{"compound": "Ga2 Hf3 Ni4 Sb2 Zr1", "space_group": "C2", "method": "PBEsol", "volume [Å³/atom]": 17}